Computed values

Ga$_3$NiSc$_3$Ge$_2$ in P$\bar{6}$2m, (10$\bar{1}$0) facet, 5.7 Å film / HSEsol / calculated band gap E$_g$ 0.0 eV
AgNa$_2$PO$_4$ in I$\bar{4}$2m, neutral P vacancy (V$_{\mathrm{P}}$), 32-atom cell, from the pure elements / PBEsol / defect formation energy 11.8 eV
Al$_3$AgAs$_2$Te$_2$ in P$\bar{4}$m2, Cu replacing Ag (Cu$_{\mathrm{Ag}}$), 1 in 4 / r2SCAN / lattice constant a 4.142 Å / lattice constant c 12.21 Å / average bond length at the dopant site (4 nearest neighbors) 2.596 Å / relative variation of the volume per atom -1.493 %
SnNiHf$_4$ in P4/mcc / PBEsol (remark: without LO-TO splitting) / highest optical phonon frequency at Γ 264 cm-1